{"compound": "Ca7MgSi4", "space_group": "P-43m", "method": "PET-OMAD-S (machine-learned potential)", "speed of sound (shear waves, polycrystal) [km/s]": 3.432, "elastic Debye temperature θD [K]": 371.0}
{"compound": "Ba2Pt2SnSbGe4", "space_group": "Amm2", "method": "PBEsol", "speed of sound (shear waves, polycrystal) [km/s]": 2.128, "elastic Debye temperature θD [K]": 248.8}